DFT results

Formula, Symmetry, Theory, Remark, Magnetization M [μB per atom]
As2PoTe2, Pnma, r²SCAN+rVV10, -, 0.00
Fe2WO6, Pbcn, r²SCAN+rVV10, -, 0.00
Mg7Bi, P-6m2, DFT-PBE, -, 0.00
Sc2FeGa8, P4/mmm, DFT-r2SCAN, -, 0.00
Mn3Ni2Si, Fd-3m, DFT-r2SCAN, the magnetic order is undecided, 0.70
ThCo2Si2, I4/mmm, DFT-r2SCAN, -, 0.30
LiMnO4, Cmcm, DFT-PBE, -, 0.00
ScB2C, Pbam, DFT-PBE, -, 0.00